[optB86b-vdW] Hf3S5Te [#157], neutral antisite S on the Te sublattice (STe), 54-atom host supercell, chemical potentials taken from the elemental phases (remark: doubtful: it includes the strain energy of another functional's geometry): defect formation energy = -1.4 eV
[PET-OMAD-S (machine-learned potential)] Al7Ga5 [#12], neutral Ga monovacancy (VGa) (next to 10 Al and 2 Ga), Al-rich environment, 36 atoms per supercell: defect formation energy = 0.5 eV
[r2SCAN] Pb2SeTe [#59], neutral Te monovacancy (VTe), 32-atom host supercell, chemical potentials taken from the elemental phases: defect formation energy = 2.3 eV
[LDA] ZrFeAs2 [#129], neutral interstitial As (As_{i}), 32-atom host supercell, chemical potentials taken from the elemental phases (remark: doubtful: it includes the strain energy of another functional's geometry): defect formation energy = 3.5 eV
[vdW-DF-C09] SbTeCl [#156], neutral interstitial Te (Te_{i}), 27-atom host supercell, chemical potentials taken from the elemental phases (remark: doubtful: it includes the strain energy of another functional's geometry): defect formation energy = 2.1 eV
[PBEsol+D3(BJ)] SrBa4Te5 [#166], neutral F at an interstitial site (F_{i}), 30-atom host supercell, chemical potentials taken from the elemental phases (remark: doubtful: it includes the strain energy of another functional's geometry): defect formation energy = -3.0 eV
[r2SCAN] Cu3IrMg2 [#166], neutral antisite Ir on the Cu sublattice (IrCu), 24-atom host supercell, chemical potentials taken from the elemental phases: defect formation energy = 0.1 eV
[SevenNet-l3i5 (machine-learned potential)] Sr6SeTe5 [#12], neutral antisite Se on the Te sublattice (SeTe) (site 3 of 3), 36-atom host supercell, chemical potentials taken from the elemental phases: defect formation energy = -0.5 eV
[r2SCAN] Ni5Rh4Fe4 [#2], neutral Fe monovacancy (VFe), 26-atom host supercell, chemical potentials taken from the elemental phases: defect formation energy = 2.1 eV
[r2SCAN] NbCrNi14 [P4/mmm], neutral Ni vacancy (site 3 of 5), 32-atom cell, from the pure elements (remark: doubtful): defect formation energy = 1.8 eV
[HSE06] MgLa2Rh3Ge4 [P-4m2], neutral Rh-on-Ge antisite (site 1 of 3), 30-atom cell, from the pure elements (remark: doubtful: it includes the strain energy of another functional's geometry): defect formation energy = 1.4 eV
[HSE06] Al2InSc3N6 [#164], neutral antisite Al on the Sc sublattice (AlSc) (site 2 of 2), 48-atom host supercell, chemical potentials taken from the elemental phases (remark: doubtful: it includes the strain energy of another functional's geometry): defect formation energy = 2.1 eV
[PBEsol] SrRaBr4 [#166], neutral Ra monovacancy (VRa), 24-atom host supercell, chemical potentials taken from the elemental phases (remark: doubtful): defect formation energy = 8.7 eV
[MACE-MPA-0 (machine-learned potential)] ScPtNiSn [F-43m], neutral Sn vacancy, 32-atom cell, from the pure elements: defect formation energy = 2.3 eV
[PBEsol] InSr3O [#221], neutral O monovacancy (VO), 40-atom host supercell, chemical potentials taken from the elemental phases: defect formation energy = 6.1 eV
[PBEsol] ZnTbRbTe3 [#63], neutral Zn monovacancy (VZn), 36-atom host supercell, chemical potentials taken from the elemental phases (remark: not the ground state): defect formation energy = 2.0 eV
[optPBE-vdW] CdCuCsSe2 [#12], neutral Cu monovacancy (VCu), 30-atom host supercell, chemical potentials taken from the elemental phases (remark: doubtful: it includes the strain energy of another functional's geometry): defect formation energy = 1.0 eV
[HSE06] LaPt4Zn [F-43m], neutral N interstitial, 24-atom cell, from the pure elements (remark: doubtful: it includes the strain energy of another functional's geometry): defect formation energy = 2.3 eV
[optB88-vdW] SnAg2AsSe4 [#1], neutral Se monovacancy (VSe) (next to 3 Ag, 1 As and 2 Sn), 32-atom host supercell, chemical potentials taken from the elemental phases (remark: doubtful: it includes the strain energy of another functional's geometry): defect formation energy = 0.8 eV
[LDA] Al2Ga2PAs3 [#38], neutral Al monovacancy (VAl) (next to 4 As), 32-atom host supercell, chemical potentials taken from the elemental phases (remark: doubtful: it includes the strain energy of another functional's geometry): defect formation energy = 3.9 eV
[r2SCAN+rVV10] Al2PdPt8 [#2], neutral Al monovacancy (VAl), 33-atom host supercell, chemical potentials taken from the elemental phases: defect formation energy = 3.4 eV
[PBEsol] Sn5Ge9 [Cm], neutral Ge-on-Sn antisite (site 5 of 5), 42-atom cell, Ge-rich: defect formation energy = 0.1 eV
[HSE06] ZnSc2Y [#123], neutral antisite Y on the Zn sublattice (YZn), 32-atom host supercell, chemical potentials taken from the elemental phases (remark: doubtful: it includes the strain energy of another functional's geometry): defect formation energy = 1.9 eV
[HSE06] AlV2N [#194], neutral vanadium monovacancy (v_{V}), 32-atom host supercell, chemical potentials taken from the elemental phases (remark: doubtful: it includes the strain energy of another functional's geometry): defect formation energy = 1.7 eV
[PBEsol] B2PAs [#8], neutral antisite As on the P sublattice (AsP), biaxially strained by +1.2% in the (10-10) plane ({211} in cubic notation), cell of 36 atoms, elemental reference states: defect formation energy = 0.7 eV
[PET-MAD-S 1.6 (machine-learned potential)] Cu2Ca2PAs [#187], neutral antisite Cu on the Ca sublattice (CuCa), 24-atom host supercell, chemical potentials taken from the elemental phases: defect formation energy = 3.8 eV
[r2SCAN+SOC] NbTa2C3 [#164], neutral Nb monovacancy (VNb), 48-atom host supercell, chemical potentials taken from the elemental phases (remark: doubtful): defect formation energy = 4.3 eV
[r2SCAN+D3(BJ)+SOC] SnYSe2O [#129], neutral antisite Se on the Sn sublattice (SeSn), 30-atom host supercell, chemical potentials taken from the elemental phases (remark: doubtful: it includes the strain energy of another functional's geometry): defect formation energy = 1.6 eV
[r2SCAN] SrAu10Zn2 [P-1], neutral Zn interstitial, 26-atom cell, from the pure elements: defect formation energy = 0.6 eV
[PET-OMAD-S (machine-learned potential)] C49 TiSi2 [Cmcm], neutral Si vacancy (8-fold site), 30-atom cell, Ti-rich: defect formation energy = 0.6 eV
[r2SCAN+rVV10] Sn3Co2La9 [#164], neutral Co monovacancy (VCo), 28-atom host supercell, chemical potentials taken from the elemental phases: defect formation energy = 0.1 eV
[AM05] MgAg14Al [Amm2], neutral Ag vacancy (site 2 of 7), 32-atom cell, from the pure elements (remark: doubtful: it includes the strain energy of another functional's geometry): defect formation energy = 1.1 eV